Compound; Symmetry; Case; Functional; Average outward displacement of the defect's nearest neighbors [angstrom]; Largest host-atom relaxation distance [angstrom]
ReMoO6; P4mm, No. 99; V_{O}^{0} center (next to 1 Mo and 1 Re), calculated in a cell of 32 atoms; DFT-PBE; 0.154; 0.316
InAl3O6; R3; neutral Al vacancy (site 3 of 3), 40-atom cell; DFT-PBEsol; 0.199; 0.281
Hf2CN; R-3m; neutral C-on-N antisite, 28-atom cell; DFT-r2SCAN; -0.014; 0.017
MgAl3; Cmmm, No. 65; V_{Al}^{0} center (next to 8 Al and 4 Mg), calculated in a cell of 32 atoms; DFT-PBEsol; -0.022; 0.086
ordered Sn0.25Si0.25Ge0.5; R3m, No. 160; V_{Ge}^{0} center (next to 1 Si and 3 Sn), calculated in a cell of 28 atoms; DFT-PBE; -0.426; 0.510
wurtzite ZnSe; -; V_{Zn}^{0} center, +2% biaxial strain in the (0001) plane, 36-atom supercell; DFT-PBE; -0.044; 0.120
zinc-blende Si0.5Ge0.5; F-43m, No. 216; Ge_{Si}^{0} center, calculated in a cell of 32 atoms; DFT-PBEsol; 0.040; 0.040
RbLuSe2; R-3m, No. 166; V_{Lu}^{0} center, calculated in a cell of 28 atoms; DFT-PBE; 0.141; 0.165
ZrMoN2; P3m1, No. 156; V_{N}^{0} center, -0.5% biaxial strain in the (0001) plane of the ordered structure, 36-atom supercell; DFT-PBEsol; -0.010; 0.121
Sc4In3N7; Cm, No. 8; Sc_{In}^{0} center (site 3 of 3), calculated in a cell of 42 atoms; DFT-PBEsol; -0.042; 0.067
stishovite (SiO2); -; V_{Si}^{0} center, calculated in a cell of 24 atoms; DFT (LDA); 0.102; 0.131
SrAu5; P6/mmm; neutral Au vacancy (8-fold site), 36-atom cell; DFT-PBEsol; -0.069; 0.086